| formula | system | method | remark | ΔBE(Cd 3d) vs. defect-free bulk [eV] | initial-state Cd 3d binding-energy shift with respect to the pristine crystal [eV] | core-hole screening component of the cadmium 3d XPS chemical shift vs. the defect-free crystal [eV] |
|---|---|---|---|---|---|---|
| CdTe | interstitial H atom neighboring a Te monovacancy (H_i–V_Te), charge +1, atom: Cd with 3 Te at 2.76 Å, 3.5 Å from the defect | r2SCAN ΔSCF | such values missed their lab check, which had only other elements | 0.73 | 0.65 | 0.08 |